Simulation summary

At the r²SCAN level, amorphous Na$_{2}$Si$_{2}$O$_{5}$ with one added Ag atom (charge state q = 0, lowest-energy site per supercell, averaged over supercells) (remark: this method missed its lab check; a learned potential made the glass) shows a distance from Ag to its nearest neighbor of 2.33 Å. According to r²SCAN, an extra Ag atom in hydrogenated amorphous silicon, with 10% H (charge -1, mean over cells' lowest sites) (remark: this method missed its lab check; a learned potential made the glass) has a distance from Ag to its nearest neighbor of 2.50 Å. At the GGA-PBEsol level, substitutional Ag on the W site at the 1/2⟨111⟩ edge dislocation in tungsten (Im$\bar{3}$m) (slip vector 1/2⟨111⟩ on (110), line sense along ⟨112⟩, one defect per 7.7 Å of dislocation length) shows a shortest bond length of Ag at the dislocation core of 2.73 Å, a Loewdin partial charge of the silver atom at the dislocation core of 0.55 e, a distance r from the core center, most stable site of 1.8 Å and a ΔV/V (Voronoi) of its most favorable site in the clean core of 16.7 %. At the GGA-PBEsol level, substitutional Ag on the Al site at the 1/2⟨110⟩ 60° dislocation in aluminum (Fm$\bar{3}$m) (slip vector 1/2⟨110⟩ on (111), line sense along ⟨110⟩, one defect per 8.5 Å of dislocation length) shows an Ag nearest-neighbour distance in bulk of 2.84 Å and a q_Löwdin(Ag), bulk of 0.83 e.